{"formula": "palladium monosilicide (PdSi)", "sg": "Pnma", "case": "single additional Si atom, having replaced one Pd by kick-out, that Pd pushed off its site", "xc": "r²SCAN + defect scattering theory", "remark": "not checked against measurements; less reliable, as a host atom has left its site", "Tr(Δρ_0)/(3c) (c → 0) [μΩ cm per at.%]": 38.1, "a-axis residual resistivity per atomic percent in the dilute limit [μΩ cm per at.%]": 27.0, "dρ_0,b/dc (c → 0) [μΩ cm per at.%]": 38.9, "out-of-plane (c-axis) residual resistivity per at.%, dilute limit [μΩ cm per at.%]": 48.5}
{"formula": "aluminum (Al)", "sg": "Fm-3m", "case": "Vac_Al-F_i", "xc": "r²SCAN + defect scattering theory", "dρ_0/dc (c → 0) [μΩ cm per at.%]": 3.71}